DFT results

| formula | symmetry | case | method | remark | result |
|---|---|---|---|---|---|
| amorphous GeS2 | - | one HF molecule, at one cell's bottleneck, centred 2.38 Å from the nearest atom of the undisturbed glass, closest contact H to S 2.01 Å | r2SCAN+rVV10 | not checked against measurements; a learned potential made the glass | bottleneck energy of the easiest permeation path through the glass, relative to the permeant in vacuum -0.08 eV; energy barrier for diffusion along the easiest path through the glass (highest point minus lowest-energy site) 0.40 eV; zero-point energy correction to the permeation barrier 0.05 eV |
| beta-Si3N4 | P63/m | Pd on Si's site, charge -1, spin 3/2, about Cs symmetry, nucleus: Pd with 4 N at 1.95 to 2.03 Å, part of the defect and with the most spin | DD-PBE0 on HSE06 geometries | transition-metal guests' couplings missed their lab check; the ground state is unsure; the orbital term is left out, and may be large | b(¹⁰⁵Pd) [A∥ = a + 2b] -6.47 MHz |
| alpha-quartz GeO2 | - | interstitial Ar atom, in the most stable geometry along its diffusion pathway | DFT-PBEsol | not checked against measurements | defect relaxation volume for q = 0 38.7 Å³ |
| *WCl5 + *H → *WCl4 + *HCl on tetragonal WSi2(112), Si-terminated, with 7.2 H/nm² preadsorbed | - | surface cell area 1.24 nm² | RPBE//rev-vdW-DF2 | the layer rearranges into a higher form than its reference, and a lower one may exist; the barrier may be too low, as DFT didn't follow the whole path; DFT didn't follow the whole path | activation energy E_a (reference: reactants adsorbed separately) 1.46 eV |
| wurtzite-structure Al0.75Sc0.25N containing 4.17 at.% magnesium and 4.17 at.% silicon relative to total cations | - | zero stress, single Al32Sc12Si2Mg2N48 SQS, homogeneous polarization switching via the nonpolar h-BN-like phase | HSE06 on r2SCAN+rVV10 geometries | not checked against measurements | energy barrier to polarisation reversal, ΔE_b 121.1 meV per formula unit |
| 1T-HfS2 | P-3m1 | Ir on Hf's site, in the growth that favours it most, with chemical potentials relative to the elements of -0.39 eV for Ir and -4.21 eV for Hf | r2SCAN+rVV10 with HSE06 band edges + a polaron self-interaction correction | not checked against measurements | E_form at the VBM (q = 0) 1.60 eV |
| dissociation of adsorbed Ir(CH2CHCH2)(CO)3 into adsorbed Ir(CH2CHCH)(CO)3 and H on CO-precovered Ir(211) (7.7 CO per nm²) | - | surface cell area 1.82 nm² | RPBE//rev-vdW-DF2 | only an estimate, as no saddle converged | apparent activation barrier, referenced to the gas-phase reactant 1.96 eV |
| an O vacancy in amorphous In-Mg-Zn oxide (In:Mg:Zn = 3:1:2) | - | mean over sites | HSE06 (relaxed in HSE06) | a learned potential made the glass; not checked against measurements; the RPA puts such levels lower in energy; leaves out sites that trap nothing, so probably too deep for the whole film; some of its traps are shallow in r2SCAN, and may ionise in a larger cell | transition level ε(2+/0) measured down from the CBM -0.34 eV; E_C − ε(+2/0) after any downhill hop in each charge state -0.46 eV; thermodynamic +2/0 transition level measured down from the CBM, both charges on a single site -0.14 eV |